Calculated properties

aqueous reaction between the OH⁻ anion and Si(CH2SiH3)2F-CH2SiH3 (a cluster analogue of SiC or SiCO) that breaks the Si–C linkage, 3 additional explicit water molecules, 1 M etchant, associative mechanism | r2SCAN-D4/SMD//B3LYP-D4 (remark: this method missed its lab check) | Gibbs energy of the reactant complex relative to the separated reactants (25 °C) 31.3 kJ/mol | Gibbs energy of the first transition state relative to the separated reactants (Si-O forms, 25 °C) 46.8 kJ/mol | Gibbs energy of the intermediate relative to the separated reactants (adduct, 25 °C) 19.7 kJ/mol | Gibbs energy of the second transition state relative to the separated reactants (Si-C breaks and H transfer, 25 °C) 102.4 kJ/mol | Gibbs energy of the product complex relative to the separated reactants (25 °C) -92.1 kJ/mol
vapor-phase ligand metathesis of RuF5 with SiH2Cl2 giving RuClF4 and SiH2ClF | r2SCAN-D4//ωB97X-D3(BJ) (remark: not checked against measurements) | reaction enthalpy at 298 K -102.3 kJ/mol
β-Si3N4(0001) with 6.0 NH2 and 6.0 NH per nm², band of the antisymmetric N-H stretch of weakly hydrogen-bonded NH2 bonded to Si (4 modes per cell) at the reacting site before the step N-H* + SiMe3(NMe2) → N-SiMe2(NMe2)* + CH4, 1.5 nm² cell | PBEsol (remark: such values missed their lab check in r2SCAN+rVV10) | harmonic wavenumber (intensity-weighted mean) 3509 cm-1
alpha-quartz SiO2 (P3221), vacancy-F pair (Vac_Si–F_O), charge -2, spin 1/2, about C1 symmetry, nucleus: Si with 4 O at 1.61 to 1.62 Å, 4.23 Å from the atom with the most spin | PBEsol on HSE06 geometries (remark: HSE06, which gave the structure, may spread the hole too far; the isotropic part lacks core polarization) | isotropic ²⁹Si hyperfine coupling a -5.42 MHz | axial ²⁹Si hyperfine coupling b (A∥ = a + 2b) -0.59 MHz
a-InGaZnO (In:Ga:Zn = 3:1:1), O atom (bonded to 3 In and 1 Ga; 3.73 Å from the defect) at an O vacancy holding one H (charge +1; as H on metal; the missing O was bonded to 3 In and 1 Ga; nearest metals Ga at 2.0 Å, In at 2.3 Å, In at 2.4 Å, In at 2.5 Å and In at 2.9 Å) | HSE06 on r2SCAN geometries (remark: such values missed their lab check; a learned potential made the glass) | quadrupole coupling C_Q of ¹⁷O 1.85 MHz
CO2 on a Ge(100)-(2×1) slab whose dimer atoms each carry one Cl, 0.78 intact molecules per nm² | r2SCAN+rVV10 | deformation energy of the surface 0.08 eV | deformation energy of the adsorbate 0.00 eV | interaction energy of the deformed adsorbate and surface -0.41 eV | nonlocal dispersion term of the adsorption energy -0.21 eV | zero-point energy change on adsorption 0.03 eV | highest harmonic wavenumber of the adsorbate 2405 cm-1
reaction MoF6(g) + B2H6(g) → Mo(s) + 2 BF3(g) + 3 H2(g) | r2SCAN+rVV10//rev-vdW-DF2 (remark: this method missed its lab check, putting depositions too far uphill) | electronic reaction energy -4.89 eV | reaction free energy with each gas at 1 bar (200 °C) -6.96 eV | reaction free energy with each gas at 1 bar (300 °C) -7.33 eV | reaction free energy with each gas at 1 bar (400 °C) -7.70 eV
gas-phase reaction MgCp(iPr) → MgCp + iPr | a collision-limit estimate on CCSD(T)//PBE0-D3(BJ) (remark: not checked against measurements) | log10 of an upper bound on the high-pressure rate constant in s⁻¹ (200 °C) -6.3 | log10 of an upper bound on the high-pressure rate constant in s⁻¹ (300 °C) -2.0 | log10 of an upper bound on the high-pressure rate constant in s⁻¹ (400 °C) 1.0
IrF4 on Ir(211) | detailed balance with unit sticking on rev-vdW-DF2 (remark: this method missed its lab check on binding energies; some starts fell apart, so it may be short-lived) | log10 of the desorption rate constant in s⁻¹ (200 °C) -17.3 | log10 of the desorption rate constant in s⁻¹ (300 °C) -11.4 | log10 of the desorption rate constant in s⁻¹ (400 °C) -7.3
hydroxylated α-Al2O3(0001), with 15.3 bridging OH per nm², etch step *Al + *OH + HF(g) + NH3(g) → *Al-F + H2O(g) + NH3(g) (HF turning OH into H2O, with NH3 as the proton's relay), 1.37 nm² cell | rev-vdW-DF2//r2SCAN+rVV10 (remark: not checked against measurements; a better way to the gas may need less; a surface atom is also pulled from its site) | desorption energy of both gaseous products 1.44 eV
Ta impurity at the (11-23) symmetric tilt boundary with [1-100] tilt axis in hexagonal close-packed Ru, one segregated atom for every 0.83 nm² of boundary | RPBE (remark: only its sign in r2SCAN was checked against measurements) | Rice-Wang change in the work of separation per solute atom (negative if embrittling) (solute left where the cleavage finds it) 0.62 eV
ZnO(10-10)-supported Cu_2 (clean surface, wurtzite phase), minimum-energy configuration found, non-reacted with the surface | PBEsol (remark: the same calculation in r2SCAN+rVV10 missed its lab check) | binding energy per atom against isolated adatoms (positive if bound) 0.66 eV | energy to detach one atom as an isolated adatom 1.32 eV | energy per atom relative to the bulk metal 1.49 eV | binding energy per atom against free atoms (positive if bound) 2.59 eV
I⁻ + CCl2I⁺ ion-pair channel of gas-phase CCl2I2 under electron impact | ωB97M-V//ωB97X-D3(BJ) (remark: not checked against measurements) | thermochemical threshold energy at 0 K 6.41 eV
H-terminated diamond(111) (one H per surface C atom), band of the C-H stretch of CH bonded to three C (5 modes per cell) at the reacting site before the step C-H* + MoO2Cl2 → C-MoO2Cl* + HCl, supercell cross-section 0.9 nm² | r2SCAN+rVV10 | mean length of the stretching bonds 1.106 Å | Cartesian force constant between the bond's two atoms (along the bond) 26.5 eV/Å²
interstitial F in a non-crystalline In-Ga-Zn mixed oxide (In:Ga:Zn = 2:3:1 by moles of metal), Q = -1, fluoride ion, CN = 3, r(In–F) = 2.08/2.14/2.63 Å | r²SCAN (remark: a learned potential made the glass) | highest harmonic wavenumber of the defect's atoms, with the host held 450 cm-1 | Bader charge of that F -0.79 e
[LaCl(OH)(H2O)6]⁺ cation in water, triangular dodecahedral, 2S+1 = 1 | ωB97M-V/SMD//B3LYP-D4 with 12 explicit outer waters | total intrinsic atomic orbital charge on the outer waters 0.04 e
the gas-phase ion-pair formation e⁻ + InH3(NMe3) → InH3⁻ + NMe3⁺ + e⁻ | r2SCAN-D4//ωB97X-D3(BJ) (remark: not checked against measurements) | thermochemical threshold energy at 0 K 7.73 eV
gaseous CoFCl, name: chlorofluorocobalt | ωB97M-V without VV10//ωB97X-D3(BJ) (remark: not checked against measurements) | mean static electronic polarizability 5.59 Å³
(NH2 + H)/Si(100)-(2×1) (1 NH2 and 1 H per dimer, all NH2 on the same side of the row), inhibitor layer of butanethiol (bound by BuSH + NH2* → C4H9S* + NH3), 1.18 nm² supercell, coverage of 0.8 molecules/nm² | r2SCAN+rVV10 (remark: this layer may not form) | mean length of the S-Si bonds to the surface 2.15 Å | mean Bader charge of a molecule's largest adsorbed fragment -0.70 e | change in the cell's dipole moment from the uninhibited surface (positive if its positive end points outward) 0.05 e Å
bare W(110), reaction Hf(NMe2)4 → Hf(NMe2)3* + NMe2* (Hf(NMe2)4 = tetrakis(dimethylamido)hafnium) at a full inhibitor layer of C6H6 (bound by C6H6 → C6H5* + ½ H2; 2.7 per nm²), 1.48 nm² cell, gas at 10 Pa | transition-state theory on optB88-vdW//r2SCAN+rVV10 (remark: not checked against measurements; from a constrained structure, not a true saddle; the final products' energy is unknown; the inhibitors move aside, over an unknown barrier; with estimated vibrations) | log10 of the net rate per site in s⁻¹, ignoring competing reactions (150 °C) -29.9 | log10 of the net rate per site in s⁻¹, ignoring competing reactions (250 °C) -25.5 | log10 of the net rate per site in s⁻¹, ignoring competing reactions (350 °C) -22.5
aqueous half-reaction [Ru(H2O)6]³⁺ + e⁻ ⇌ [Ru(H2O)6]²⁺ | r2SCAN-D4/SMD//B3LYP-D4 with 12 explicit outer waters (remark: the method's mean absolute error on like measurements is 0.30 V; a structure keeps a stray imaginary mode) | standard reduction potential vs SHE -0.23 V
Ag (Fm-3m), O interstitial defect | r²SCAN | relaxation volume (216-site supercell) 14.0 Å³ | distance from the defect atom to the nearest Ag atom 2.25 Å | Bader charge of the O defect atom -1.06 e
the gas-phase reaction Zr(N(CH3)2)4 → ZrH(N(CH3)2)3 + CH3NCH2 | transition-state theory on ωB97M-V//PBE0-D3(BJ) with Lindemann falloff (remark: this method missed its lab check on main-group rates; the saddle lies below the separated products) | log10 of the rate constant in s⁻¹ (300 °C, in 100 Pa of N2) -2.7
clean CoSi2(111) terminated by a Si-Co-Si trilayer, reaction MoO2Cl2 → MoOCl2* + O*, lateral cell area 1.10 nm², under 10 Pa of gas | transition-state theory on r2SCAN+rVV10 (remark: this method missed its lab check on sticking probabilities; a higher saddle may lie on the way; other bonds change too; the adsorbed molecule has a nearly broken bond; with estimated vibrations) | log10 of the prefactor of the reaction from the adsorbed state in s⁻¹ (250 °C) 12.6 | log10 of the rate constant of the reaction from the adsorbed state in s⁻¹ (250 °C) 3.2
reaction TiCpCl3* → Ti(cyclo[CCHCHCHCH])Cl3* + H* on Si-terminated C49-TiSi2(021) (axes a < c < b) | harmonic transition-state theory on RPBE//rev-vdW-DF2 (remark: further bonds break past the saddle) | log10 of the backward rate constant in s⁻¹ (300 °C, per site at unit coverages) -2.2 | log10 of the reaction probability per collision from the gas (300 °C) -21.6
BaPt2Cd4 (P42/mnm), r²SCAN geometry | LAK | ballistic conductance per area (across the (001) plane) 0.471 ×10¹⁵ S/m² | ballistic conductance per area (across the (100) plane) 0.359 ×10¹⁵ S/m² | ballistic conductance per area (across the (110) plane) 0.371 ×10¹⁵ S/m² | ballistic conductance per area (across the (101) plane) 0.476 ×10¹⁵ S/m² | ballistic conductance per area (across the (111) plane) 0.468 ×10¹⁵ S/m²
a vacancy of Se beside a vacancy of Se in the same plane in free-standing monolayer 1T-ZrSe2 | rev-vdW-DF2 (remark: depends on the cell's size; not checked against measurements) | formation energy when neutral (from solid Se) 4.64 eV | formation energy when neutral (Zr-rich) 0.74 eV | formation energy when neutral (Se-rich) 4.64 eV
a-InGaZnO4 (cooling rate 3 K/ps), H atom (of a hydroxyl; nearest O at 0.997 and 1.70 Å; its O has Ga at 1.88 Å (which has 4 O), In at 2.18 Å (6 O)) at interstitial H (charge +1; as a hydroxyl; nearest metals Ga at 2.3 Å, In at 2.5 Å, In at 2.8 Å, In at 3.1 Å and Zn at 3.2 Å) | HSE06 on r2SCAN geometries (remark: such values missed their lab check, which had only other elements; a learned potential made the glass) | quadrupole coupling C_Q of ²H 0.202 MHz | field-gradient asymmetry η 0.10
LaNi2Si (R-3m), r2SCAN structure | r2SCAN with spin–orbit coupling | mean Fermi velocity 5.88 ×10⁵ m/s
non-crystalline In-Zn oxide of metal composition In:Zn = 1:1, In atom (bonded to 6 O at 2.12 to 2.41 Å), quenched sample no. 3, free of defects | LAK on r2SCAN geometries (remark: such values missed their lab check, which had only other elements; a learned potential made the glass) | quadrupole coupling C_Q of ¹¹⁵In 201 MHz
non-crystalline In-Zn oxide of metal composition In:Zn = 1:3, Zn atom (bonded to 4 O; 2.38 Å from the defect) at interstitial H (charge -1; as a hydroxyl; nearest metals Zn at 2.2 Å, Zn at 2.4 Å, Zn at 2.4 Å, In at 2.6 Å and Zn at 2.7 Å) | HSE06 on r2SCAN geometries (remark: such values missed their lab check; a learned potential made the glass; it may ionize in a larger cell; metals trap two of the electrons, and in HSE06 such forms are almost never as stable as charge +1; includes a lasting rearrangement of the glass) | quadrupole coupling C_Q of ⁶⁷Zn 16.2 MHz
non-crystalline Ga-Zn oxide of metal composition Ga:Zn = 2:1, Ga atom (neighbours O at 1.83, 1.85 and 1.89 Å; H at 2.00 Å; nearest metal Ga at 3.06 Å; 1.64 Å from the defect) at an O vacancy holding one H (charge 0; as H on metal; the missing O was bonded to 3 Ga; nearest metals Ga at 1.6 Å, Ga at 2.1 Å, Ga at 2.1 Å, Zn at 3.4 Å and Ga at 3.5 Å) | LAK on r2SCAN geometries (remark: not checked against measurements; a learned potential made the glass; the isotropic part lacks core polarization; this form is never the stable one in HSE06) | isotropic ⁶⁹Ga hyperfine coupling 1062 MHz | principal ⁶⁹Ga hyperfine value (smallest in size) 1016 MHz | principal ⁶⁹Ga hyperfine value (middle in size) 1019 MHz | principal ⁶⁹Ga hyperfine value (largest in size) 1150 MHz